First-principles data

HISS predicts that NiRhCu8 in P2/m has a density of states within about 0.4 eV of the Fermi energy of 0.276 states/eV per atom.
r2SCAN gives Ag3Cu2 in C2/m a density of states within about 0.4 eV of the Fermi energy of 0.266 states/eV per atom and a highest zone-center phonon frequency of the computed cell of 181.6 1/cm.
r2SCAN+SOC gives ZrAuAl in P-6m2, No. 187 a density of states within about 0.4 eV of the Fermi energy of 0.333 states/eV per atom.
r2SCAN+rVV10 gives Cu2SnSeTe2 in Cmc2_1, No. 36 a density of states within about 0.4 eV of the Fermi energy of 0.240 states/eV per atom.